First-principles data

(101) surface of α-cristobalite SiO2 with 4.9 Q³ silanols/nm², band of the symmetric C-H stretch of CH3 bonded to Si (3 modes per cell) at the reacting site before the step O-SiMe3* + ZrCp(NMe2)3 → O-Zr(C5H5)(NMe2)2* + SiMe3(NMe2) (earlier: SiMe3(NMe2) binds at O-H and loses NMe2 as HNMe2), cell covering 1.6 square nanometres by r2SCAN+rVV10 (remark: not checked against measurements) => per-cell infrared absorption intensity for light polarized normal to the surface 2.2 km/mol